Computed values

Calculations on a neutral As vacancy (V_As) in YbZn₂As₂ (ytterbium zinc arsenide) (P3̄m1, #164) (30-atom supercell) with DFT (r2SCAN) yield a mean outward displacement of first-shell atoms from the defect site of -0.529 Å and a maximum displacement of a host atom from its unrelaxed position of 2.203 Å.